Simulation summary

1. polar Pca2₁ phase of ZrO$_2$ with 3.12 cat.% Ba and compensating vacancies on 1.56% of O sites, polar-phase (111) in-plane lattice, ε$_∥$ = +1%, this phase in its lowest-energy epitaxial orientation, single quasirandom Zr$_{31}$BaO$_{63}$ supercell: LDA (remark: not checked against measurements) relative energy (polar Pca2_1 film = 0) 0.0 meV per formula unit
2. polar Pca2₁ phase of HfO$_2$ with 3.12 cat.% Ca and compensating vacancies on 1.56% of O sites, polar-phase (001) in-plane lattice, ε$_∥$ = 0%, this phase in its lowest-energy epitaxial orientation, single quasirandom Hf$_{31}$CaO$_{63}$ supercell: PBEsol (remark: not checked against measurements) relative energy (polar Pca2_1 film = 0) 0.0 meV per formula unit